First-principles data

Formula; Symmetry; System; Method; Lattice constant a [Å]; Lattice constant c [Å]; Density [g/cm³]; Mean distance to the nearest neighbour [Å]; Shortest distance from C to its first shell of neighbours [Å]; Longest distance from C to its first shell of neighbours [Å]
HfTa5C6; P-3m1; -2.4% [0001] uniaxial strain; DFT-PBEsol; 3.179; 15.10; 14.51; 2.220; 2.214; 2.266